At the r2SCAN meta-GGA level, a Re dopant on a Zr site (Re_Zr) in ZrSiO4 in #141 shows a Bader charge of the Re atom in charge state -3 of 1.12 e.

At the HSE06 on r²SCAN geometries level, an O atom (bonded to 3 In and 1 Zn; 2.53 Å from the defect) at an O vacancy (charge +2; the missing O was bonded to 4 In; nearest metals In at 2.1 Å, In at 2.2 Å, In at 2.5 Å, In at 2.6 Å and Zn at 3.4 Å) in a-In–Ga–Zn–O with cation ratio In:Ga:Zn = 10:1:1 (remark: such values missed their lab check; a learned potential made the glass) shows a ¹⁷O quadrupolar coupling constant C_Q of -3.37 MHz.

According to LAK on r²SCAN geometries, anatase TiO2 (I41/amd) with Sb on 3.12% of the Ti sites (9.1×10²⁰ cm⁻³) (periodic array of neutral dopants, at the undoped r2SCAN lattice, no spin-orbit coupling) (remark: not checked against measurements) has a change in VBM energy due to doping, with the host atom cores as reference of -0.057 eV, an unfolded weight at the valence band edge E_v of 99 %, an atom-projected weight of Sb at the valence band edge E_V of 0.1 %, a change in CBM energy due to doping, with the host atom cores as reference of 0.051 eV, a band-unfolding weight of the CBM state of 95 % and a CBM weight on Sb of 0.1 %.

According to r²SCAN+rVV10, layered hexagonal phase of Al0.75Sc0.25N containing zinc at 4.17% and zirconium at 4.17% of the cation sites, constrained to stay flat (cell and ions relaxed to zero stress, single Al32Sc12Zr2Zn2N48 SQS cell) has an effective coordination number of Zn of 4.4, an average bond length l_av of Zn of 2.098 Å, an effective coordination number of N of 4.5 and an average bond length l_av of N of 2.007 Å.